[AMSET (on r2SCAN's bands)] arsenopyrite-type RuSbS, light: sun, lifetime: 1, gap: G0W0, bands: semilocal: electron mobility in the cell = 28.6 cm²/Vs, μ_h in the photovoltaic cell = 98.1 cm²/Vs